DFT results

1. trigonal CoNi2Al3 in No. 164, H interstitial: r2SCAN single-atom hydrogen binding energy in the host -0.75 eV, ΔV_rel(H_i) 2.8 Å^3, change in the cell's net magnetic moment due to a single hydrogen interstitial 0.50 μ_B
2. orthorhombic ZnBeSe2 in No. 33, Li interstitial: the study of a defect (r²SCAN+rVV10, against HSE06's band edges) formation energy of the defect with the Fermi level at mid-gap, under growth conditions that favour it 1.19 eV